MnSiN2 (Pca21) | DFT (r2SCAN) | calculated density: 4.34 g cm⁻³ | energy relative to competing phases: -52 meV atom⁻¹ | cohesive energy Ec: 5.41 eV atom⁻¹ [lab value: MnSiN2 (β-NaFeO2 type, Pna21): density = 4.22 g/cm³ (directly measured, not X-ray)]
Bi2In2Ga3SnO11 (P3m1) | DFT (r2SCAN) | calculated density: 7.55 g cm⁻³ | energy relative to competing phases: 165 meV atom⁻¹ | cohesive energy Ec: 4.38 eV atom⁻¹ | DOS at EF: 0.11 per eV per atom
NaC3 (P-3m1) | r²SCAN+rVV10 | calculated density: 1.60 g cm⁻³ | energy relative to competing phases: 17 meV atom⁻¹ | cohesive energy Ec: 6.05 eV atom⁻¹ | DOS at EF: 0.29 per eV per atom
Ag3PS4 (Cm) | r²SCAN+rVV10 | calculated density: 4.79 g cm⁻³ | energy relative to competing phases: 10 meV atom⁻¹ | cohesive energy Ec: 3.41 eV atom⁻¹
LuGa3 (P6_3/mmc) | DFT (r2SCAN) | calculated density: 8.73 g cm⁻³ | energy relative to competing phases: 12 meV atom⁻¹ | cohesive energy Ec: 3.69 eV atom⁻¹ | DOS at EF: 0.23 per eV per atom
HfZrCu (I4mm) | DFT (r2SCAN) | calculated density: 9.74 g cm⁻³ | energy relative to competing phases: -2 meV atom⁻¹ | cohesive energy Ec: 5.46 eV atom⁻¹ | DOS at EF: 0.48 per eV per atom
TlCuO (I-4m2) | r²SCAN+U | calculated density: 8.23 g cm⁻³ | energy relative to competing phases: 8 meV atom⁻¹
Mg3GeSb4(BF4)4F18 (R-3) | r²SCAN+rVV10 | calculated density: 3.82 g cm⁻³ | energy relative to competing phases: 14 meV atom⁻¹ | cohesive energy Ec: 4.65 eV atom⁻¹
Ag12Al17 (I-43m) | DFT (r2SCAN) | calculated density: 5.95 g cm⁻³ | energy relative to competing phases: 111 meV atom⁻¹ | cohesive energy Ec: 3.22 eV atom⁻¹ | DOS at EF: 0.33 per eV per atom
LuSi3O (P-3m1) | r²SCAN+rVV10 | calculated density: 5.18 g cm⁻³ | energy relative to competing phases: 32 meV atom⁻¹ | cohesive energy Ec: 5.77 eV atom⁻¹
CsInSb3As (P1) | r²SCAN+rVV10 | calculated density: 5.03 g cm⁻³ | energy relative to competing phases: 33 meV atom⁻¹ | cohesive energy Ec: 2.79 eV atom⁻¹
MgBeC (R3m) | vdW-DF3-opt2 | calculated density: 2.40 g cm⁻³ | energy relative to competing phases: 213 meV atom⁻¹